r2SCAN meta-GGA run on Ni2YP2 (#139) finished: shear modulus = 91.7 GPa, Young's modulus = 230 GPa, Poisson ratio = 0.25, density = 6.40 g/cm³, hydrostatic bulk modulus = 156 GPa, universal anisotropy index = 0.32
r2SCAN+U run on Pu3YO8 (#166) finished: mean Bader charge (Y) = 2.28 e, mean Bader charge (Pu) = 2.54 e, mean Bader charge (O) = -1.24 e
r2SCAN meta-GGA run on K2CdN12 (#12) finished: mean Bader charge (K) = 0.88 e, mean Bader charge (Cd) = 1.33 e, mean Bader charge (N) = -0.26 e
r2SCAN meta-GGA run on Nb6ZnS8 (#147) finished: field gradient Vzz (Zn) = -0.86 ×10²¹ V/m², field gradient's asymmetry (Zn) = 0.00, quadrupole coupling size (Zn) = 2.55 MHz, highest NQR line (Zn) = 0.765 MHz, field gradient Vzz (Nb) = -3.32 ×10²¹ V/m², field gradient's asymmetry (Nb) = 0.43